Rh3IrAl4 [Pmmm]; r²SCAN; plasma frequency ω_p: 4.59 eV; r.m.s. Fermi speed: 6.68 ×10⁵ m/s; resistivity–mean free path product (ρλ): 19.0 ×10⁻¹⁶ Ω m²; ω_p,min: 4.44 eV; highest plasma frequency ω_p in any direction: 4.76 eV; ρλ product along the best axis: 17.6 ×10⁻¹⁶ Ω m²
Mg4PdAg [P4/mmm]; r²SCAN; plasma frequency ω_p: 6.77 eV; r.m.s. Fermi speed: 10.8 ×10⁵ m/s; resistivity–mean free path product (ρλ): 12.0 ×10⁻¹⁶ Ω m²; ω_p,min: 5.58 eV; highest plasma frequency ω_p in any direction: 7.29 eV; ρλ product along the best axis: 10.4 ×10⁻¹⁶ Ω m²
Hf2ZrNiPd3As4 [Pm]; r²SCAN; plasma frequency ω_p: 0.86 eV; r.m.s. Fermi speed: 2.22 ×10⁵ m/s; resistivity–mean free path product (ρλ): 166 ×10⁻¹⁶ Ω m²; ω_p,min: 0.62 eV; highest plasma frequency ω_p in any direction: 0.97 eV; ρλ product along the best axis: 119 ×10⁻¹⁶ Ω m²
Ag5AsSe6 [C2/m]; r²SCAN; plasma frequency ω_p: 3.38 eV; r.m.s. Fermi speed: 4.21 ×10⁵ m/s; resistivity–mean free path product (ρλ): 19.3 ×10⁻¹⁶ Ω m²; ω_p,min: 3.13 eV; highest plasma frequency ω_p in any direction: 3.55 eV; ρλ product along the best axis: 17.8 ×10⁻¹⁶ Ω m²
YMoGe3 [P63/mmc]; r²SCAN; plasma frequency ω_p: 2.92 eV; r.m.s. Fermi speed: 4.64 ×10⁵ m/s; resistivity–mean free path product (ρλ): 28.1 ×10⁻¹⁶ Ω m²; ω_p,min: 2.24 eV; highest plasma frequency ω_p in any direction: 3.93 eV; ρλ product along the best axis: 14.8 ×10⁻¹⁶ Ω m²
La5Sn3N [P63/mcm]; r²SCAN; plasma frequency ω_p: 0.67 eV; r.m.s. Fermi speed: 1.73 ×10⁵ m/s; resistivity–mean free path product (ρλ): 211 ×10⁻¹⁶ Ω m²; ω_p,min: 0.64 eV; highest plasma frequency ω_p in any direction: 0.68 eV; ρλ product along the best axis: 201 ×10⁻¹⁶ Ω m²
NdCo2As2 [I4/mmm]; r²SCAN; plasma frequency ω_p: 4.17 eV; r.m.s. Fermi speed: 5.40 ×10⁵ m/s; resistivity–mean free path product (ρλ): 16.0 ×10⁻¹⁶ Ω m²; ω_p,min: 3.77 eV; highest plasma frequency ω_p in any direction: 4.89 eV; ρλ product along the best axis: 11.6 ×10⁻¹⁶ Ω m²
Ba2BiSnTe5 [Cmc21]; r2SCAN+rVV10; plasma frequency ω_p: 1.68 eV; r.m.s. Fermi speed: 4.42 ×10⁵ m/s; resistivity–mean free path product (ρλ): 81.4 ×10⁻¹⁶ Ω m²; ω_p,min: 0.39 eV; highest plasma frequency ω_p in any direction: 2.49 eV; ρλ product along the best axis: 38.9 ×10⁻¹⁶ Ω m²